Ga2TeSeS (Cc, #9) | r²SCAN+rVV10 | tellurium 5p band centre (filled states only, valence band top at zero): -2.42 eV | Se 4p orbital occupancy per atom: 4.5 | selenium 4p band centre (filled states only, valence band top at zero): -2.07 eV | S 3p orbital occupancy per atom: 4.5 | sulfur 3p band centre (filled states only, valence band top at zero): -3.49 eV
magnesium scandium indium telluride (MgScInTe3) (Cmcm, #63) | r²SCAN+rVV10 | tellurium 5s band centre (filled states only, valence band top at zero): -10.90 eV | Te 5p orbital occupancy per atom: 4.8 | tellurium 5p band centre (filled states only, valence band top at zero): -2.41 eV
Li2In2Te3Se (C2, #5) | r²SCAN+rVV10 | tellurium 5p band centre (filled states only, valence band top at zero): -1.62 eV | Se 4p orbital occupancy per atom: 4.8 | selenium 4p band centre (filled states only, valence band top at zero): -2.11 eV
Tl2BiAsTe4 (P2/m, #10) | r²SCAN+rVV10 | bismuth 6p band centre (filled states only, valence band top at zero): -3.83 eV | As 4s orbital occupancy per atom: 2.0 | arsenic 4s band centre (filled states only, valence band top at zero): -10.81 eV | As 4p orbital occupancy per atom: 2.9 | arsenic 4p band centre (filled states only, valence band top at zero): -4.02 eV | Te 5s orbital occupancy per atom: 1.8
strontium cadmium indium chloride (SrCdInCl5) (C2/c, #15) | r²SCAN+rVV10 | chlorine 3p band centre (filled states only, valence band top at zero): -2.31 eV
cesium lanthanum tin bromide (CsLaSnBr6) (P312, #149) | r²SCAN+rVV10 | tin 5s band centre (filled states only, valence band top at zero): -4.63 eV | Sn 5p orbital occupancy per atom: 1.4 | Br 4p orbital occupancy per atom: 5.4 | bromine 4p band centre (filled states only, valence band top at zero): -1.99 eV
Al2AsP (P-4m2) | r²SCAN | phosphorus 3p band centre (filled states only, valence band top at zero): -2.67 eV
KTmMnTe3 (Cmcm) | r²SCAN+rVV10 | tellurium 5s band centre (filled states only, valence band top at zero): -10.39 eV | Te 5p orbital occupancy per atom: 4.8 | tellurium 5p band centre (filled states only, valence band top at zero): -1.91 eV